Within PBE0-D3(BJ)/SMD//B3LYP-D4, Y–O bond cleavage in YCl2(H2O)-OY(OH)2(H2O) (a cluster model of Y2O3) by HF in aqueous solution (3 added explicit waters, c(etchant) = 1 mol/L, via initial addition of the new group to the metal) (remark: this method missed its lab check; includes the metal's uptake of water; the metal may hold too few waters; forms with a further bridge, which can be much lower, were left out) is found to have a relative Gibbs energy of the pre-reactive complex (25 °C, separated reactants as zero) of -95.4 kJ/mol, a Gibbs free energy of the first transition state (Y-F bond formation) relative to the separated reactants at 25 °C of -70.8 kJ/mol, a relative Gibbs energy of intermediate 1 (bond intact, new group other than H2O on the metal center, 25 °C, separated reactants = 0) of -112.7 kJ/mol, a free energy of the second transition state (2 hydrogen transfers) with respect to the isolated reactants at 25 °C of -82.4 kJ/mol, a Gibbs free energy of the second intermediate (bond intact, new non-water ligand on the metal) relative to the separated reactants at 25 °C of -76.3 kJ/mol and a ΔG‡ for Y-O bond cleavage via TS3 measured from the separated reactants at 25 °C of -77.0 kJ/mol.
Within LC-ωPBE-D3(BJ)/SMD//B3LYP-D4, the reaction of the HF2⁻ anion with Ge(SiH3)(OH)2–SiH3 (model compound for SiGe) that cleaves the Ge–Si linkage in water (4 extra explicit H2O, [etchant] = 1 M, direct route, no adduct) (remark: this method missed its lab check) is found to have a relative Gibbs energy of the pre-reactive complex (25 °C, separated reactants as zero) of 17.6 kJ/mol, a free energy of TS1 (forming Ge-F, breaking Ge-Si) relative to isolated reactants at 25 °C of 148.5 kJ/mol, a relative free energy of the post-cleavage intermediate carrying a new group on its center (25 °C, sum of isolated reactants set to zero) of 136.0 kJ/mol, a free energy of the second transition state (2 hydrogen transfers) with respect to the isolated reactants at 25 °C of 144.6 kJ/mol and a ΔG of the product complex vs. separated reactants (25 °C) of -13.7 kJ/mol.